Simulation summary

PBEsol run on BaSrAgBi (space group F-43m) (remark: without LO-TO splitting) finished: highest-frequency Γ mode without LO–TO splitting = 99 cm-1
PBEsol run on rhombohedral Ga4 In1 P4 Sb1 (space group R3m, #160), shear strain of +6.75% between the [11-20] and [1-100] directions (remark: without LO-TO splitting) finished: highest-frequency Γ mode without LO–TO splitting = 364 cm-1